{"compound": "Si(110) slab with H atoms on the remaining surface sites", "system": "band of the Si-H stretch of SiH bonded to three Si (2 modes per cell) at the reacting site before the step SiH3* → SiH* + H2(g) (at two bonded surface atoms (Ge-SiH3 and Ge-H)), lateral cell size 1.3 nm²", "method": "PBEsol", "ω_harm (intensity-weighted mean) [cm⁻¹]": 2084}
{"compound": "amorphous SiO₂ slab bearing 4.1 OH per square nanometer of surface", "system": "band of the O-H stretch of weakly hydrogen-bonded OH bonded to Si (the lower in wavenumber of 2 such; one mode per cell) at the reacting site before the step O-H* + O-MoCl4* → (O)2MoCl3* + HCl (earlier: MoCl5 binds at O-H and loses Cl as HCl), lateral cell size 1.5 nm²", "method": "r2SCAN+rVV10", "remark": "such values missed their lab check in r2SCAN+rVV10; one small patch, and a learned potential made the glass", "harm. freq. [cm⁻¹]": 3585, "harmonic frequency ω of the deuterated analog (D for H) [cm⁻¹]": 2611}
{"compound": "β-Si3N4(0001) with 6.0 NH2 and 6.0 NH per nm²", "system": "band of the antisymmetric N-H stretch of NH2 bonded to Si (2 modes per cell) at the reacting site after the step N-MoF5* + NH3 → N-MoF4(NH2)* + HF (earlier: MoF6 binds at N-H and loses F as HF; one surface proton had also moved), 1.5 nm² cell", "method": "r2SCAN+rVV10", "remark": "such values missed their lab check in r2SCAN+rVV10; the product may have lower forms", "ω_harm (intensity-weighted mean) [cm⁻¹]": 3602, "anharmonic wavenumber estimated from a Morse potential [cm⁻¹]": 3444, "harmonic frequency ω of the deuterated analog (D for H) [cm⁻¹]": 2654}
{"compound": "monoclinic HfO₂", "space_group": "P2₁/c", "system": "Fᵢ-Hᵢ complex, charge 0, C1 symmetry, local vibrational mode: the highest of 2, mainly a stretch of O-H", "method": "RPBE at r2SCAN's lattice", "harm. freq. [cm⁻¹]": 3520}